According to transition-state theory on r²SCAN+rVV10, the reaction Hf(NMe2)4 → Hf(NMe2)3* + NMe2* (Hf(NMe2)4 = tetrakis(dimethylamido)hafnium) at a full inhibitor layer of butyltrihydroxysilane (bound by Si(nBu)(OH)3 → SiC4H11O3* + ½ H2; 5.4 per nm²), less one molecule per cell, on clean copper (111) surface (1.48 nm² surface unit cell, gas-phase pressure of 10 Pa) (remark: not checked against measurements; a surface atom is drawn up, over an unknown barrier; from a constrained structure, not a true saddle; the inhibitors move aside, over an unknown barrier; the reference layer relaxed to a lower form; with estimated vibrations) has a log10 of the prefactor of the reaction from the adsorbed state in s⁻¹ at 250 °C of 9.9 and a log10 of the surface reaction rate constant relative to the adsorbed state, k in s⁻¹, T = 250 °C of -31.3. At the transition-state theory on rev-vdW-DF2//r²SCAN+rVV10 level, WF6 adsorbed on a full inhibitor layer of acetylacetone (enol) (bound by Hacac → C5H7O2* + ½ H2; 2.7 per nm²), less one molecule per cell, on clean tungsten (110) surface (1.48 nm² periodic slab model) (remark: not checked against measurements; with estimated vibrations) shows an activation energy for molecular desorption from the Arrhenius equation at 400 °C of 1.95 eV, a log10 k_des (k_des in s⁻¹) for desorption of the intact molecule at 250 °C of -1.1, a log10 k_des (k_des in s⁻¹) for desorption of the intact molecule at 400 °C of 3.1 and a log10 k_des (k_des in s⁻¹) for desorption of the intact molecule at 550 °C of 5.7. According to transition-state theory on r²SCAN+rVV10, the reaction C6H11O* + H* → C6H12O at a full inhibitor layer of 3-hexyne (bound by hexyne + H* → C6H11*; 2.8 per nm²) on (0001) surface of wurtzite CoO bearing 5.7 bridging OH groups per square nanometre, representing cobalt native oxide (1.40 nm² periodic slab model) (remark: this method missed its lab check on layers' densities and losses; the saddle may be that of another motion) has an Arrhenius E_a,fwd at 250 °C of 1.77 eV, a log10 of the forward pre-exponential factor (in s⁻¹) at 250 °C of 13.6, a log10 of the forward reaction rate constant in s⁻¹, T = 250 °C of -3.4 and a log10(k_rev/s⁻¹) at 250 °C of 10.9. According to optB88-vdW//r²SCAN+rVV10, tricarbonyl(trimethylenemethane)ruthenium adsorbed on a full inhibitor layer of 1-hexene (bound by BuCHCH2 → C6H11* + ½ H2; 4.4 per nm²) on clean ruthenium (0001) surface (1.57 nm² periodic slab model) (remark: not checked against measurements) has a molecular ΔE_ads (negative for binding) of -0.73 eV.